Calculated properties

rhombohedral ordered Na0.5Li0.5SnI3 (space group R3) by PET-MAD-S 1.6 (machine-learned potential) => elastic constant C44 9.27 GPa, Poisson's ratio (Hill average) 0.293, longitudinal speed of sound in a polycrystal 2.316 km/s, transverse speed of sound in a polycrystal 1.252 km/s, elastic Debye temperature 123.2 K
tetragonal Ca2CdTe5Zn2 (space group I-4m2) by PET-MAD-S 1.6 (machine-learned potential) => elastic constant C44 2.95 GPa, Poisson's ratio (Hill average) 0.414
WIr2Cu (space group I4/mmm) by MACE-MPA-0 (machine-learned potential) => elastic constant C44 147.0 GPa, Poisson's ratio (Hill average) 0.318, longitudinal speed of sound in a polycrystal 5.058 km/s, transverse speed of sound in a polycrystal 2.612 km/s, elastic Debye temperature 360.2 K
tetragonal Al2Ni2TaV (space group P-4m2) by DFT-PBEsol => elastic constant C44 76.88 GPa, Poisson's ratio (Hill average) 0.284, longitudinal speed of sound in a polycrystal 6.024 km/s, transverse speed of sound in a polycrystal 3.306 km/s, elastic Debye temperature 445.7 K